First-principles data

When As substituting for Sn in RuSn2 (I4/mcm) (1 in 16) is calculated with PBEsol, the ΔE_sub is 0.12 eV.
We ran r2SCAN on the (11-20) surface of Rb3Na2AuSb2 (R-3m) (11.5 Å film) and found that its electron affinity is 1.92 eV.
We ran PBEsol on Ti4MnSe8 (I-4m2, #119) and found that its lattice parameter a is 7.329 Å and its c is 10.37 Å.
When ZrNiCuSi2 (I-4m2, #119) is calculated with PBEsol+DMFT, the maximum dynamically screened moment of a d shell in the paramagnetic state is 0.018 μ_B, the largest instantaneous d-shell magnetic moment is 0.949 μ_B and the mass enhancement m*/m is 1.056.
When Sb4SeTe5 (P2/m, #10) is calculated with r²SCAN+D4, the mean atomic volume is 32.2 Å³/atom.
We ran PBEsol on Sc2Pt3Sn (P-3m1, #164) (remark: without LO-TO splitting) and found that its maximum zone-center phonon frequency (no LO-TO splitting) is 251 1/cm.
When Be substituting for Ru in SrRuO3 (I4/mcm) (1 in 8) is calculated with r2SCAN, the average DOS within approximately ±0.4 eV of the Fermi level is 0.203 states/eV per atom, the electron spin polarization in an energy window around E_F is -65.85 %, the total spin magnetic moment of the cell is 16 μ_B and the highest spin moment of any atom is 1.419 μ_B.
We ran r2SCAN on substitutional Cl on the Te site (Cl_Te) (next to 1 Ti and 2 Zr) in a sheet of Zr3TiTe8 (1 out of 24) and found that its workfunction is 4.85 eV.